First-principles data

Calculations on a neutral gallium antisite on the gold site in tetragonal AuGa$_2$Se$_4$ (space group P-42m) (28-atom cell, μ$_i$ = μ$_i$(pure element)) with HSE (remark: doubtful: it includes the strain energy of another functional's geometry) yield a defect formation energy of -2.55 eV. With r²SCAN, we obtain for a neutral oxygen self-interstitial in infinite-layer CaCuO$_2$ (32-atom cell, μ$_i$ = μ$_i$(pure element)) a defect formation energy of 0.89 eV. Calculations on a neutral gallium self-interstitial in rhombohedral InGa$_4$AsSb$_4$ (space group R3m) (30-atom cell, μ$_i$ = μ$_i$(pure element)) with r²SCAN+SOC (remark: doubtful: it includes the strain energy of another functional's geometry) yield a defect formation energy of 1.99 eV. Calculations on a neutral Te vacancy (site 1 of 2) in ordered ZnS0.25Se0.25Te0.5 (space group No. 82) (32-site supercell, all Δμ = 0 relative to the elemental phases) with optPBE-vdW (remark: doubtful: it includes the strain energy of another functional's geometry) yield a defect formation energy of 2.53 eV.